Simulation summary

| compound | case | method | remark | result |
|---|---|---|---|---|
| OH-terminated amorphous Al2O3 (7.2 OH nm⁻²) | reaction Mo(CO)6 → Mo(CO)5* + CO at a full inhibitor layer of methanethiol (bound by MeSH + OH* → CH3S* + H2O; 4.5 per nm²), lateral cell area 1.11 nm², under 10 Pa of gas | transition-state theory on optB88-vdW//r2SCAN+rVV10 | not checked against measurements; from a constrained structure, not a true saddle; one patch of a glass that a learned potential made; the slab has a lower form; with estimated vibrations | log10 of net reaction events per site per second at 150 °C, disregarding competing reactions -23.0; log10 of net reaction events per site per second at 250 °C, disregarding competing reactions -18.6; log10 of net reaction events per site per second at 350 °C, disregarding competing reactions -15.5 |
| one H atom + free-standing SV graphene (one C vacancy) | at the saddle point for passage through the sheet | r2SCAN+rVV10 | - | d⊥ from the sheet midplane 0.00 Å; QTAIM charge of H 0.17 e; magnetic moment in the PAW sphere of H 0.00 μB; closest H···C contact distance between guest and sheet 1.04 Å; largest shift in position of a sheet atom 0.07 Å; sheet distortion energy ΔE_dist 0.18 eV |
| NH2/NH-terminated amorphous Si3N4 (4.3 NH2/nm², 4.3 NH/nm²) | reaction [C2H2N3]* + Hf(NMe2)4 → NMe2* + [C2H2N3]Hf(NMe2)3 (Hf(NMe2)4 = tetrakis(dimethylamido)hafnium) at a full inhibitor layer of 1,2,4-triazole (bound by triazole + NH2* → C2H2N3* + NH3; 3.4 per nm²), less one molecule per cell,, lateral cell area 1.16 nm², under 10 Pa of gas | transition-state theory on optB88-vdW//r2SCAN+rVV10 | not checked against measurements; its edge-sharing tetrahedra may be unusually reactive; one patch of a glass that a learned potential made; the slab has a lower form; with estimated vibrations | log10 of the forward rate constant from the adsorbed state (s⁻¹) at 250 °C -6.0 |
| gas-phase dissociative electron attachment e⁻ + tBuNH2 → (CH3)2CNH2 + CH3⁻ | parent molecule: tert-butylamine | ωB97M-V//ωB97X-D3(BJ) | not checked against measurements | thermochemical threshold at 0 K 3.39 eV |